Calculated properties

WC gives FeGe2 in P4/mmm (no spin) a density of states within about 0.4 eV of the Fermi level of 0.580 states/eV per atom.

LDA gives Hg2SiTe4 in P1 (remark: doubtful: it includes the strain energy of another functional's geometry) an energy relative to the I-4 order of 70.70 meV/atom.

PBEsol+DMFT gives Zr4TiTaN6 in Amm2 a largest lasting moment of a d shell in the paramagnet of 0.059 μB, a largest instantaneous moment of a d shell of 1.417 μB and a mass enhancement of the quasiparticles of 1.036.

PBEsol gives Cs4PtO4 in #12 a formation energy of -1.15 eV per atom.

PET-OMAD-S (machine-learned potential) gives B3Al3As2Sb4 in P3m1 a bulk modulus of 67 GPa.

r²SCAN predicts that Nb2Co in #164 ((0001)-plane biaxial strain: -2%) has a density of states within about 0.2 eV of the Fermi level of 0.755 states/eV per atom, a spin polarisation near the Fermi level of 31.32 % and a largest spin moment on one atom of 1.443 μB.

r²SCAN predicts that rutile vanadium(IV) oxide in #136 (+1.12% shear deformation between [110] and [001]) has a magnetic moment of 0.33 μB per atom.

PBEsol gives In2Ga3As3Sb2 in #160 (under uniaxial strain of +0.75% in the [0001] direction) a volume of 27.4 Å³ per atom.

HSE06 gives ScB3N4 in #38 (Ima2 atomic arrangement) a density of 3.423 g/cm³, a mean distance to the nearest neighbour of 1.582 Å, a lattice constant a of 2.640 Å, a lattice constant b of 7.068 Å and a lattice constant c of 6.936 Å.

PET-OMat-S (machine-learned potential) predicts that AuCu4In3 in #156 (remark: without LO-TO splitting) has a highest zone-center phonon of 206 cm⁻¹.

PET-MAD-S 1.6 (machine-learned potential) predicts that SrBiF5 in Immm (remark: without LO-TO splitting) has a highest zone-center phonon of 474 cm⁻¹.

PET-OMAD-S (machine-learned potential) predicts that strontium chromate(VI) (SrCrO4) in #62 has a highest zone-centre vibration of the computed cell of 997.4 cm⁻¹.